Formula & Space group & Case & Method & Remark & Result \\
\hline
quartz (SiO$_{2}$) & P3$_{2}$21 & complex of a carbon dopant on an oxygen site and a gallium dopant on a silicon site ($\mathrm{C_{O}}$–$\mathrm{Ga_{Si}}$) & hybrid DFT (HSE06) & C_O–Ga_Si(+1) has rearranged away from the named sites; C_O–Ga_Si can rearrange into a lower defect & metastable (2+/+) defect level above the top of the valence band 1.04 eV; metastable (2+/+) defect level below the bottom of the conduction band 6.74 eV \\
β-Si$_{3}$N$_{4}$ & - & interstitial magnesium atom ($\mathrm{Mg_{i}}$), in the growth regime where the defect forms most readily & r2SCAN with HSE06 band edges & further charges may be stable & charge-state +2 formation energy (E$_{F}$ at the VB maximum) -2.65 eV; charge-state +1 formation energy (E$_{F}$ at the VB maximum) 1.65 eV; charge-state 0 formation energy (E$_{F}$ at the VB maximum) 6.61 eV \\
(1 0 0)-oriented orthorhombic Sn$_{2}$MgO$_{3}$ surface & Pnma & terminated by O over O and Sn & DFT (r2SCAN) & - & E$_{surf}$ 0.61 J m-2 \\
TlTaS3 & Pnma & W on Ta's site & r2SCAN with HSE06 band edges & - & zero-phonon line for hole capture in charge state 0 0.73 eV; Franck-Condon shift d$_{FC}$ for capture of a hole by a center of charge 0 0.35 eV; mean phonon energy ħω for hole capture at q = 0 25 meV; lower-bound estimate of the Huang–Rhys parameter S for hole trapping in charge state 0 14.0; classical barrier for nonradiative hole capture in charge state 0 0.11 eV; emission peak energy for radiative hole capture in charge state 0 0.38 eV \\
α-Al$_{2}$O$_{3}$ & R$\bar{3}$c & complex of a lanthanum dopant on an aluminum site and a silicon dopant on an aluminum site ($\mathrm{La_{Al}}$–$\mathrm{Si_{Al}}$) & hybrid DFT (HSE06) & - & pairing energy (positive if bound) for Fermi energy at the valence band edge -0.37 eV; pairing energy (positive if bound) for Fermi energy at mid-gap 0.23 eV; pairing energy (positive if bound) for neutral pair from neutral constituents 0.38 eV \\
yavapaiite-type BaSnP$_{2}$O$_{8}$ & - & neutral vacant tin site ($\mathrm{Va_{Sn}}$), Sn-rich conditions & DFT (r2SCAN) & - & change in net magnetic moment 0.0 Bohr magnetons \\
(1 1 0)-oriented Ruddlesden-Popper TiSr$_{2}$O$_{4}$ surface & - & terminated by half a plane of O over Sr$_{2}$TiO$_{2}$ & DFT (r2SCAN) & - & half the trace of the surface stress tensor (tensile positive) 0.5 N/m \\
monoclinic Ga$_{2}$O$_{3}$ & - & complex of an aluminum dopant on a gallium site and a beryllium dopant on a gallium site ($\mathrm{Al_{Ga}}$–$\mathrm{Be_{Ga}}$) & PBE0 & - & (+/0) defect level above the top of the valence band 0.96 eV; acceptor ionization energy (0/-) 1.60 eV \\